Formula, Space group, Case, Method, Remark, Result
"hydroxylated α-Al2O3(0001), with 15.3 bridging OH per nm²", -, "C atom (in C10H14IrO4; bonded to O and 2 C; C-O 1.28 Å, C-C 1.40 to 1.50 Å; one of 2 alike) of the adsorbed product of the step O-H* + Ir(acac)3 → O-Ir(acac)2* + Hacac, coverage 0.73 per nm²", HSE06 ΔSCF on r2SCAN+rVV10 geometries, "not checked against measurements; the product may have lower forms; less sure, as electrons probably drifted into a level that the hole pulls down", core-level C 1s binding-energy shift (relative to C bonded to O and 2 C in gaseous Ir(acac)3) -0.63 eV
gas-phase reaction ReBr2 → ReBr + Br, -, -, a collision-limit estimate on PBE0-D3(BJ), not checked against measurements; a ground state's spin is unsure, log10 of the upper limit to the high-pressure-limit rate constant (s⁻¹) at 200 °C -30.0; log10 of the upper limit to the high-pressure-limit rate constant (s⁻¹) at 300 °C -21.9; log10 of the upper limit to the high-pressure-limit rate constant (s⁻¹) at 400 °C -16.2
Ni2Al3, P-3m1, "H trapped at a vacancy of Al, the lowest of the inequivalent Al sites, H next to 1 Ni", r²SCAN, not checked against measurements; includes the vacancy's move to another kind of site, binding energy of interstitial hydrogen to the vacancy excluding ZPE (positive for attraction) 0.80 eV; ZPE-corrected binding energy of interstitial hydrogen to the vacancy (positive for attraction) 0.85 eV
gas-phase reaction SiCl2(CH3)2 → SiCl2CH3 + CH3, -, -, rev-vdW-DF2//PBE0-D3(BJ), not checked against measurements, enthalpy change for the reaction at 298 K 368.8 kJ mol⁻¹
O-doped wurtzite Al0.83Sc0.17N with O on 6.25% of anion sites and charge-compensating vacancies on 2.08% of cation sites, -, "0 GPa, Al39Sc8N45O3 quasirandom supercell, single configuration", HSE06, not checked against measurements, a-axis lattice constant 3.184 Å; unit-cell parameter c 4.975 Å
"wz-AlN:Mg,Zr with 4.17% Mg and 4.17% Zr as percentages of all cation sites", -, "0 GPa, Al44Mg2Zr2N48 quasirandom supercell, single configuration", PBEsol, the same calculation in r2SCAN+rVV10 missed its lab check, electromechanical coupling coefficient k_t² 9.9 %
hexagonal SrPt3Al2, P6/mmm, DFT-r2SCAN optimised crystal structure, r2SCAN + spin-orbit coupling, -, G/A (ballistic) across (0001) 0.676 ×10¹⁵ S/m²; G/A (ballistic) across (10-10) 0.217 ×10¹⁵ S/m²; G/A (ballistic) across (11-20) 0.229 ×10¹⁵ S/m²; G/A (ballistic) across (10-11) 0.566 ×10¹⁵ S/m²
In-doped wurtzite GaN with In on 16.7% of cation sites, -, "(0001) film, 0% biaxial strain, one Ga40In8N48 SQS, single-domain", LDA, not checked against measurements, "stress-form piezoelectric constant (e33) 0.90 C m⁻²; stress-form piezoelectric constant (e31) -0.50 C m⁻²; stress-form piezoelectric constant (e15) -0.35 C m⁻²; e31,eff of a substrate-clamped thin film -0.75 C m⁻²"
amorphous In-Ga-Zn oxide (In:Ga:Zn = 2:1:1), -, "In atom (neighbours O at 2.12, 2.16, 2.20, 2.22, 2.23 and 2.30 Å; nearest metal Zn at 2.89 Å; 4.72 Å from the defect) at an O vacancy (charge +1; the missing O was bonded to 1 In, 2 Ga and 1 Zn; nearest metals Ga at 1.8 Å, Ga at 1.9 Å, In at 2.2 Å, Zn at 2.2 Å and In at 3.7 Å)", HSE06 on r2SCAN geometries, not checked against measurements; a learned potential made the glass; this method's Ga and In couplings were 30 to 70% too small in two measured radicals; the isotropic part lacks core polarization; this form is never the stable one in HSE06, isotropic hyperfine constant A_iso of ¹¹⁵In 80.0 MHz; smallest-magnitude eigenvalue of the In-115 hyperfine matrix 77.7 MHz; middle eigenvalue of the In-115 hyperfine matrix (ordered by magnitude) 77.9 MHz; principal value of A(¹¹⁵In) with the largest magnitude 84.4 MHz
gaseous AlCl2(SMe2), -, name: dichloro(dimethyl sulfide)aluminium, ωB97M-V//ωB97X-D3(BJ), not checked against measurements, adiabatic ionization energy 5.89 eV
a-InGaZnO4 at a low density of 5.53 g/cm³, -, "Zn atom (neighbours O at 1.84, 1.95, 2.06 and 2.15 Å; nearest metal Zn at 2.70 Å), pristine, quenched model 3", HSE06 ΔSCF on r2SCAN geometries, not checked against measurements; a learned potential made the glass, Zn 2p core-level binding energy shift relative to the Zn average in the defect-free film 0.18 eV
Ga vacancy with 3 added H near the amorphous Al2O3/amorphous InGaZnO4 interface, -, "within non-crystalline InGaZnO4, 0.4 Å from interface no. 1", HISS, one site in one model; a metastable level in HSE06; includes a wider rearrangement of the stack; the same calculation in HSE06 missed its lab check, +4/+3 trap level above the valence band edge of amorphous InGaZnO4 2.61 eV; +3/+2 trap level above the valence band edge of amorphous InGaZnO4 1.77 eV
4-atom Ru cluster supported on α-cristobalite SiO2(101) with a single-silanol density of 4.9 nm⁻², -, unreacted with the surface, PBEsol, the same calculation in r2SCAN+rVV10 missed its lab check; rests on an intact structure that is metastable against reacting with the surface; the flat form isn't level, energy of the heaped or upright form less the flat-lying form -0.05 eV
"amorphous multicomponent oxide with In, Ga and Zn cations in a mole ratio of 1:1:2", -, "O atom (bonded to 1 In, 1 Ga and 1 Zn; 2.93 Å from the defect) at interstitial H (charge -1; as H on metal; nearest metals Zn at 1.8 Å, In at 1.9 Å, Zn at 2.9 Å, Ga at 3.0 Å and Zn at 3.2 Å)", HSE06 on r2SCAN geometries, such values missed their lab check; a learned potential made the glass; usually not the lowest form at this charge, ¹⁷O quadrupolar coupling constant C_Q 5.39 MHz
reaction Al(MeCp)(CH3)2* → Al(MeCp)(CH3)* + CH3* on Al/Sc-terminated Al3Sc(111), -, -, harmonic transition-state theory on rev-vdW-DF2, this method missed its lab check on barriers, log10(k_f/s⁻¹) at 200 °C 7.3; log10(k_f/s⁻¹) at 300 °C 8.2; log10(k_f/s⁻¹) at 400 °C 8.8; log10 of the backward rate constant in site⁻¹ s⁻¹ at 300 °C and unit coverages 8.3; log₁₀ of the surface reaction probability per collision from the gas phase at 300 °C 0.0
"thermal ALD of IrSi on Si-terminated IrSi(011) (axes b < a < c) from IrF6, then SiH3CH3", -, "doses: 10 Pa for 2 s then 100 Pa for 10 s, with 5 s purges", a mean-field microkinetic model on r2SCAN+rVV10//rev-vdW-DF2 (worse than guessing on published processes), "this model missed its lab check; depends on steps whose barriers are unknown; some by-products' volatility is assumed; saturation is unsure, as dense layers rebuild the surface; self-limited growth; the amount may depend on the film's assumed reach", net Ir gain per ALD cycle at a substrate temperature of 300 °C 2.0 atoms/nm²; net Si gain per ALD cycle at a substrate temperature of 300 °C 2.0 atoms/nm²
"dissociative (e,2e) reaction of gas-phase MoF4(NH2) leading to neutral MoF3(NH2) and the F⁺ ion", -, -, CCSD(T)//ωB97X-D3(BJ), not checked against measurements; some of this molecule's thresholds have a large triples correction, thermodynamic threshold energy at 0 K 21.98 eV
intermediate 1 for Si-N cleavage of Si(NHSiH3)2F-NHSiH3 (Si3N4 cluster model) by HF in aqueous solution, -, "3 further explicit waters, etchant at 1 mol/L, associative path; at this point: adduct", B3LYP-D4/C-PCM, -, Si–N distance to the leaving group 1.761 Å
cubic niobium metal (Nb), Im-3m, "free-standing (100) slab, 0.5 nm thick,, 3-layer slab at 300 K, current in the [011] direction", r²SCAN, not checked against measurements, ballistic electrical conductance per unit width with a rigid -0.2 eV shift of the Fermi level 8.53 G₀/nm; ballistic electrical conductance per unit width with a rigid -0.1 eV shift of the Fermi level 8.14 G₀/nm; ballistic electrical conductance per unit width with a rigid +0.1 eV shift of the Fermi level 6.02 G₀/nm; ballistic electrical conductance per unit width with a rigid +0.2 eV shift of the Fermi level 4.62 G₀/nm
Se adatom on freestanding monolayer 1T-HfSe2, -, -, r2SCAN+rVV10, the carrier is lower when delocalised; one charge is never the lowest in HSE06 (negative U); such values missed their lab check, transition level ε(0/1−) measured from the VBM 1.45 eV; transition level ε(0/1−) measured down from the CBM -0.50 eV; ε(0/-1) − E_vac -4.45 eV; transition level ε(1−/2−) measured from the VBM 0.91 eV; transition level ε(1−/2−) measured down from the CBM 0.04 eV; ε(-1/-2) − E_vac -4.99 eV
an extra Mo atom in amorphous Ta2O5, -, "charge 0, mean over cells' lowest sites", PBEsol on r2SCAN geometries, not checked against measurements; a learned potential made the glass, heat of solution relative to bulk Mo 2.61 eV; solution energy relative to a free Mo atom -4.50 eV
Fe-doped monoclinic ZrO2 (P21/c) with Fe on 18.8% of cation sites and charge-compensating vacancies on 4.69% of O sites, -, "0 GPa, Zr26Fe6O61 quasirandom supercell, single configuration", LDA, not checked against measurements; an electronic state is unsure, ΔE vs. Pca2_1 -54.4 meV per formula unit
"loss of one H atom from adsorbed CH3CH2OH to the W(110) surface, leaving CH3CH2O* and H*", -, -, RPBE//rev-vdW-DF2, -, activation energy (E_a) relative to the adsorbed reactant state 0.45 eV; TS energy vs. gas-phase reactant 0.18 eV
wurtzite zinc(II) oxide, -, "Li replacing Zn neighboring a Zn monovacancy, charge -2, spin 1/2, about C1 symmetry, nucleus: Li with 4 O at 1.92 to 1.98 Å, part of the defect, 1.98 Å from the atom with the most spin", r2SCAN on HSE06 geometries, -, a_iso(⁷Li) -3.26 MHz; anisotropic ⁷Li hyperfine constant b (A∥ = a + 2b) 2.53 MHz; ⁷Li quadrupolar coupling constant C_Q -0.11 MHz; net unpaired spin inside the atomic Voronoi polyhedron -0.004 electrons
CHCCH on Al-terminated RuAl(100), -, -, r2SCAN+rVV10//rev-vdW-DF2, the same calculation in rev-vdW-DF2 missed its lab check, energy of formation from CH4(g) and H2(g) 4.88 eV
gas-phase dissociative ionization e⁻ + SnH3(SiMe3) → SnH3 + SiMe3⁺ + 2 e⁻, -, -, PBE0-D3(BJ)//ωB97X-D3(BJ), not checked against measurements, thermodynamic threshold energy at 0 K 9.12 eV
cyclo[CH(SiI2)CHCHCHCH]* → cyclo[CH(SiI)CHCHCHCH]* + I* on Co/Si-terminated CoSi(100), -, -, optB88-vdW//rev-vdW-DF2, not checked against measurements; a bond is so stretched that an adsorbate may be little more than its pieces, Δ_rE for separately adsorbed species -0.04 eV
gaseous Ga(SH)3, -, name: tris(sulfanyl)gallium, ωB97X-D3(BJ), -, net atomic charge of gallium in the Hirshfeld scheme 0.38 e; Hirshfeld charge per sulfanyl ligand -0.13 e
gas-phase reaction MoO2Br2 + SiF(OH)(OSiH3)2 → MoO2(OSiF(OSiH3)2)Br + HBr, -, second reactant: a molecular model of a silanol beside a fluoride; surface modeled: silica, ωB97M-V//ωB97X-D3(BJ), not checked against measurements, enthalpic barrier at 298 K from infinitely separated reactants along the singlet reaction path 35.5 kJ mol⁻¹
Ru(Me-amd)2(CO)2 adsorbed on Ru(10-15) precovered with 5.9 CO per nm², -, "1.69 nm² cell, Me-amd: N,N'-dimethylacetamidinate", rev-vdW-DF2, this method missed its lab check on clean surfaces; an adsorbed state may be short-lived, ΔΔE_ads vs. clean surface (positive = weaker binding) 0.48 eV
"Cu in fcc Ir at the Σ = 11 symmetric tilt boundary, GB plane (113), rotation axis [1-10]", -, 1 solute atom per 0.86 nm², r²SCAN, only its sign was checked against measurements, "Rice-Wang ΔW_sep per solute, no solute migration to a better surface site after cleavage (< 0 embrittling) -0.53 eV; ΔW_sep per unit area, no solute redistribution after cleavage -0.10 J m-2"
an isolated pair of neutral N and Rb atoms, -, "lowest electronic state found, spin-unrestricted", scalar-relativistic ωB97M-V, unlike r2SCAN's, excess of α over β electrons at an interatomic distance of 1.8 Å 0.00